Calculated properties

According to PBEsol0, rhombohedral NiWF6 (space group #148) has a magnetic moment per atom of 0.00 μB per atom.